Within ωB97M-V/SMD//B3LYP-D4, the second transition state for breaking the Si-N bond between SiF$_3$ and N(SiH$_3$)$_2$ by F⁻ ion in water, in a cluster model of silicon nitride (6 further explicit waters, etchant at 1 mol/L, associative path; at this point: Si-O forms) is found to have a Si-N Wiberg bond order (bond to the leaving group) of 0.70, an intrinsic atomic orbital charge on the central Si of 1.97 e, an intrinsic atomic orbital charge on the leaving N of -1.33 e and a Si-O Wiberg bond order (forming bond) of 0.09.